r2SCAN meta-GGA predicts that MgBF<sub>5</sub> [C2/c] has a m* of holes at 3° from the normal to (100) of 24 m_e and an effective mass of holes at 3° to the c-axis of 40 m_e.
r²SCAN+U+rVV10 gives CrSrTlCl<sub>6</sub> [P-31c] a hole effective mass m<sub>h</sub>* in the (001) plane of 0.77 m_e and a m*<sub>h</sub>,∥c of 0.85 m_e.
r2SCAN meta-GGA gives Pa<sub>2</sub>AcLaO<sub>8</sub> [I-4m2] a hole effective mass m<sub>h</sub>* in the (001) plane of 0.99 m_e and a m*<sub>h</sub>,∥c of 6.9 m_e.
r²SCAN+rVV10 gives C<sub>3</sub>H<sub>8</sub>N<sub>2</sub>O [P2<sub>1</sub>/c] a m*<sub>h</sub>,b of 8.0 m_e and a m* of holes at 4° from the normal to (100) of 18 m_e.
r2SCAN meta-GGA gives Be2TeSe [P-4m2] a hole effective mass m<sub>h</sub>* in the (001) plane of 0.36 m_e and a m*<sub>h</sub>,∥c of 0.52 m_e.
r2SCAN meta-GGA gives WY<sub>2</sub>Ba<sub>3</sub>O<sub>9</sub> [P-3m1] a hole effective mass m<sub>h</sub>* in the (001) plane of 1.5 m_e and a m*<sub>h</sub>,∥c of 8.3 m_e.
r²SCAN+rVV10 predicts that AlAsS<sub>4</sub> [P-42c] has a hole effective mass m<sub>h</sub>* in the (001) plane of 1.6 m_e and a m*<sub>h</sub>,∥c of 1.3 m_e.
r2SCAN meta-GGA gives TaCr<sub>3</sub>Ag<sub>2</sub>S<sub>8</sub> [Pmna] a m*<sub>h</sub>,b of 0.32 m_e, a m*<sub>h</sub>,∥c of 0.94 m_e and a m<sub>h</sub>* along a of 2.3 m_e.
r2SCAN meta-GGA predicts that PbK<sub>6</sub>O<sub>5</sub> [I4mm] has a hole effective mass m<sub>h</sub>* in the (001) plane of 8.4 m_e and a m*<sub>h</sub>,∥c of 23 m_e.
r²SCAN+rVV10 predicts that C<sub>7</sub>H<sub>5</sub>NO<sub>4</sub> [P-1] has a hole band mass in a direction inclined at 22° to [100] of 1.9 m_e, a hole mass along an axis tilted 5° from [10−1] of 3.8 m_e and a hole effective mass at 9° from the normal to the ac plane of 20 m_e.
r²SCAN+rVV10 gives RhICl<sub>2</sub> [C2/m] a hole mass along an axis tilted 10° from [10−1] of 0.99 m_e, a m*<sub>h</sub>,b of 1.7 m_e and a hole mass along an axis tilted 9° from [101] of 2.7 m_e.
r²SCAN+rVV10 gives PdGeSeS2 [C2/m] an effective hole mass m<sub>h</sub> parallel to [101] of 0.71 m_e, a m*<sub>h</sub>,b of 1.4 m_e and an effective mass of holes at 21° to the c-axis of 1.5 m_e.
r2SCAN meta-GGA predicts that SrMgBiH [P4/nmm] has a hole effective mass m<sub>h</sub>* in the (001) plane of 0.94 m_e and a m*<sub>h</sub>,∥c of 0.18 m_e.
r²SCAN+rVV10 gives (H<sub>3</sub>O)<sub>2</sub>GeF<sub>6</sub>·2H<sub>2</sub>O [P2<sub>1</sub>/c] a m*<sub>h</sub>,∥c of 2.8 m_e and a m*<sub>h</sub>,b of 10 m_e.
r²SCAN+rVV10 predicts that C<sub>16</sub>H<sub>6</sub>F<sub>10</sub>N<sub>2</sub> [P-1] has a hole mass along an axis tilted 14° from [01−1] of 1.7 m_e, a hole mass along an axis tilted 24° from [111] of 2.7 m_e and a hole mass along an axis tilted 17° from [1−10] of 6.9 m_e.
r²SCAN+rVV10 gives MgInGaSe4 [I-4] a hole effective mass m<sub>h</sub>* in the (001) plane of 0.90 m_e and a m*<sub>h</sub>,∥c of 1.0 m_e.